| compound | space group | system | theory | result |
|---|---|---|---|---|
| ordered K$_{0.8}$Na$_{0.2}$Cl(0 0 1) surface | I4/m | 9.2 Å thick film | DFT (PBEsol) | mean distance to the nearest neighbour 2.956 Å; distance between the film's outermost nuclei 6.184 Å; shortest distance between two atoms 2.838 Å |
| rock-salt ScSb(0 0 1) surface | Fm$\bar{3}$m | 14.7 Å thick film | DFT (PBE) | mean distance to the nearest neighbour 2.898 Å; distance between the film's outermost nuclei 12.03 Å; shortest distance between two atoms 2.837 Å |
| TaAlN$_2$O(0 1 0) surface | Cc | 9.2 Å thick film | DFT (PBE) | mean distance to the nearest neighbour 1.812 Å; distance between the film's outermost nuclei 7.660 Å; shortest distance between two atoms 1.733 Å |
| RhIr$_3$(0 1 0) surface | C2/m | 5.4 Å thick film | DFT (PBEsol) | mean distance to the nearest neighbour 2.543 Å; distance between the film's outermost nuclei 3.991 Å; shortest distance between two atoms 2.524 Å |
| ordered PdGe$_{0.5}$Si$_{0.5}$(1 0 0) surface | Pmn2$_1$ | 5.2 Å thick film | DFT (PBEsol) | mean distance to the nearest neighbour 2.410 Å; distance between the film's outermost nuclei 3.362 Å; shortest distance between two atoms 2.368 Å |
| ordered Cd$_{0.5}$Zn$_{0.5}$Se(0 1 0) surface | Cm | 8.3 Å thick film | DFT (PBEsol) | mean distance to the nearest neighbour 2.452 Å; distance between the film's outermost nuclei 6.928 Å; shortest distance between two atoms 2.373 Å |
| AuAsTe$_2$(11$\bar{2}$0) surface | P3m1 | 9.4 Å thick film | DFT (PBEsol) | mean distance to the nearest neighbour 2.621 Å; distance between the film's outermost nuclei 6.956 Å; shortest distance between two atoms 2.574 Å |
| TaC | - | slab model of the (001) surface, approx. thickness 13 Å, Nb instead of the outermost Ta | DFT (PBE) | mean distance to the nearest neighbour 2.187 Å; height between the outermost atoms 11.28 Å; distance from a replaced site to the nearest atom of the rest of the film 2.089 Å |
| ordered Hf$_{0.5}$Ti$_{0.5}$O$_2$(1 0 0) surface | Pmn2$_1$ | 7.8 Å thick film | DFT (PBEsol) | mean distance to the nearest neighbour 1.846 Å; distance between the film's outermost nuclei 6.212 Å; shortest distance between two atoms 1.785 Å |
| Ga2Al2GeO8 | C2/m | (001) surface, 22.9 Å film | DFT (PBEsol) | mean distance to the nearest neighbour 1.832 Å; distance between the film's outermost nuclei 22.23 Å; shortest distance between two atoms 1.743 Å |
| rutile SnO2 | P42/mnm | (001) surface, 8.0 Å film | DFT (PBEsol) | mean distance to the nearest neighbour 2.003 Å; distance between the film's outermost nuclei 6.636 Å; shortest distance between two atoms 1.962 Å |
| TiSi$_2$ | - | slab model of the (100) surface, approx. thickness 7 Å, Zr instead of the outermost Ti | DFT (PBEsol) | mean distance to the nearest neighbour 2.493 Å; height between the outermost atoms 6.196 Å; distance from a replaced site to the nearest atom of the rest of the film 2.598 Å |